DFT results

At the MACE-MPA-0 (machine-learned potential) level, RuCo2Ni3Al6 [Pmm2] shows a bulk modulus of 179 GPa.

According to HSE06+D3(BJ), a Cl substitutional on Te (Cl_{Te}) in Hf3S3Se2Te [#156] (sublattice concentration 1/4) has a substitution energy of -1.05 eV.

According to DD-RSH-CAM, Mg2SiO4 (dimagnesium silicate) [#36] has a theoretical widest gap near the Fermi level of 9.000 eV and a theoretical gap between filled and empty levels of 9.000 eV. In experiments on Mg2SiO4 (forsterite, Pnma), the band gap is 8.8 eV (298 K, approximate value).

According to LDA, CsZnInP2 [C2/m] has a mean electron mass of 0.32 electron masses.